Calculated properties

compound	space group	case	functional	remark	average carrier speed at the Fermi level [×10⁵ m/s]
Y₅Ir₃	P6₃/mcm	cell and coordinates from the r²SCAN meta-GGA	r2SCAN + SOC	the structure isn't fully relaxed	2.35
Y3Cu4Ge4	Immm	r2SCAN structure, axes a < b < c	r2SCAN	-	6.37
ScAuGe	P63mc	r2SCAN structure	r2SCAN	its Fermi surface is small, so slight doping could change this greatly	4.28
La₂Rh₂In	P4/mbm	cell and coordinates from the r²SCAN meta-GGA	r2SCAN	-	3.84
Lu₆MoSb₂	P6̄2m	cell and coordinates from the r²SCAN meta-GGA	r2SCAN + SOC	without dispersion, so weakly bound layers or chains may lie too far apart	2.56
CaPd₂P₂	I4/mmm	cell and coordinates from the r²SCAN meta-GGA	HSE06	-	8.15
SnTaS₂	P6₃/mmc	cell and coordinates from the r²SCAN meta-GGA	LAK	-	9.62
Zr₅Sb₃Se	P6₃/mcm	cell and coordinates from the r²SCAN meta-GGA	PBEsol	-	3.53
ScAu	Pm3̄m	cell and coordinates from the r²SCAN meta-GGA	LAK	the lattice has imaginary phonons at 295 K in one or more functionals	7.12
La5Ru2	C2/c	r2SCAN structure, axes b < c < a	r2SCAN	-	2.33
HfCd	P4/nmm	cell and coordinates from the r²SCAN meta-GGA	PBEsol	-	6.23
ZrCo6Ge6	P6/mmm	r2SCAN structure	LAK	-	3.75
Sr₃Ge₂N₂	P2₁/m	geometry optimized at the r²SCAN level, axis convention b < a < c	LAK	-	5.52
Ni₃AuSi₆	R3̄m	cell and coordinates from the r²SCAN meta-GGA	HSE06	-	11.6
1T''-NbTe₂	-	r2SCAN-optimized geometry with lattice parameters b < c < a	r2SCAN	without dispersion, so weakly bound layers or chains may lie too far apart	3.54
CsRh₂As₂	I4/mmm	cell and coordinates from the r²SCAN meta-GGA	HSE06	-	7.11
SrAlSi	P6̄m2	cell and coordinates from the r²SCAN meta-GGA	HSE06	-	7.06
TiRuSi	Pnma	r2SCAN structure, axes b < a < c	r2SCAN + SOC	-	2.30
Mg₂Rh	I4/mmm	cell and coordinates from the r²SCAN meta-GGA	LAK	-	8.43
C36 NbZn₂	P6₃/mmc	cell and coordinates from the r²SCAN meta-GGA	LAK	-	4.13
ZrIrSn	P6̄2c	cell and coordinates from the r²SCAN meta-GGA	HSE06	-	2.80
SrAs3	C2/m	r2SCAN structure, axes c < b < a	r2SCAN	without dispersion, so weakly bound layers or chains may lie too far apart; its Fermi surface is small, so slight doping could change this greatly	3.47
HfRhGe	P6̄2m	cell and coordinates from the r²SCAN meta-GGA	HSE06	-	3.74
SrRh₂P₂	I4/mmm	cell and coordinates from the r²SCAN meta-GGA	HSE06	-	6.76
Pt3Al	Pm-3m	r2SCAN structure	r2SCAN	the lattice has imaginary phonons at 295 K in one or more functionals	4.58
Tl	Fm3̄m	cell and coordinates from the r²SCAN meta-GGA	LAK	the lattice has imaginary phonons at 295 K in one or more functionals	12.8
A15 Mo3Pt	Pm-3n	r2SCAN structure	LAK	the lattice has imaginary phonons at 295 K in one or more functionals	4.19
ZrNiH₃	Cmcm	DFT-r2SCAN optimised structure, a0 < c0 < b0	r2SCAN + SOC	-	4.63
YZn₃	Pnma	geometry optimized at the r²SCAN level, axis convention b < a < c	r2SCAN + SOC	-	5.06
TlMo₃Te₃	P6₃/m	cell and coordinates from the r²SCAN meta-GGA	PBEsol	without dispersion, so weakly bound layers or chains may lie too far apart; its Fermi surface is small, so slight doping could change this greatly	6.06
LuNi₂Al₃	P6/mmm	cell and coordinates from the r²SCAN meta-GGA	LAK	-	5.81
Ni5Ge3	C2/c	r2SCAN structure, axes c < b < a	r2SCAN	-	3.49